Simulation summary

HSE06 run on ferroelectric TaLiO₃ [R3c], P_Ta finished: distance from the P atom to its nearest neighbour, O (charge -2) = 1.64 Å, displacement of the P atom from the lattice site (charge -2) = 0.44 Å
HSE06 run on trigonal YOF, P_O finished: distance from the P atom to its nearest neighbour, O (charge +7) = 1.53 Å, displacement of the P atom from the lattice site (charge +7) = 2.46 Å, displacement of the P atom from the lattice site (charge +5) = 2.39 Å
HSE06 run on cubic La2O3 [Ia-3], P on La's site, on the 8a site with 6 O neighbours at a mean 2.45 Å finished: distance from the P atom to its nearest neighbour, O (charge +2) = 1.53 Å, displacement of the P atom from the lattice site (charge +2) = 0.83 Å, distance from the P atom to its nearest neighbour, O (charge 0) = 1.64 Å, displacement of the P atom from the lattice site (charge 0) = 0.75 Å
r²SCAN run on α-quartz SiO₂ [P3₂21], P_O (remark: this charge state isn't settled) finished: distance from the P atom to its nearest neighbour, O (charge +4) = 1.73 Å, displacement of the P atom from the lattice site (charge +4) = 1.52 Å